First-principles data

r2SCAN+D3(BJ) predicts that a two-dimensional (2D) nanosheet of Sb2SeTe2 (space group C2/m) (1 layer) has an energy of formation of -0.10 eV/atom.
PET-MAD-S 1.6 (machine-learned potential) gives Nb5Mo4 (space group P-3m1) an energy of formation of -0.09 eV/atom.